Calculated properties

## tetragonal Al₂ZrS₅ in I4₁/amd
r2SCAN+rVV10 results
E_f: -1.43 eV/atom

## triclinic SnVO₂ in P1
r2SCAN+U+rVV10 results
E_f: -1.90 eV/atom

## Sr9Ga20O34Cl10 in P-3
r2SCANh results
E_f: -2.38 eV/atom

## olivine manganese orthogermanate
r2SCAN results
E_f: -1.90 eV/atom

## CuRuO3 in Im-3
r2SCAN+U results
E_f: -1.01 eV/atom

## triclinic Al₃C in P1
r2SCAN results
E_f: -0.05 eV/atom

## hexagonal AlSn₃Sb₃ in P6₃/mmc
r2SCAN+rVV10 results
E_f: 0.20 eV/atom

## monoclinic Mg₆As in P2₁/m
r2SCAN results
E_f: -0.23 eV/atom

## ilmenite-type calcium tin oxide
r2SCAN results
E_f: -2.49 eV/atom

## orthorhombic PdPt₂Au in Pmmn
r2SCAN results
E_f: -0.03 eV/atom

## orthorhombic NbWCo₂ in Pbcm
r2SCAN results
E_f: -0.01 eV/atom

## monoclinic ScMo₃Mn₈Al₆C₆ in Cm
r2SCAN results
E_f: -0.22 eV/atom